{"compound": "rutile SnO2", "space_group": "P42/mnm", "system": "Cu on Sn's site, charge 0, spin 3/2, about C2v symmetry, nucleus: Sn with 6 O at 2.02 to 2.22 Å, 3.92 Å from the atom with the most spin, mean of 2 alike", "method": "r²SCAN on HSE06 geometries", "remark": "the ground state is unsure; the isotropic part lacks core polarization", "isotropic ¹¹⁹Sn hyperfine coupling constant A_iso [MHz]": 46.2, "¹¹⁹Sn dipolar hyperfine coupling T (A∥ = a_iso + 2T) [MHz]": 1.26}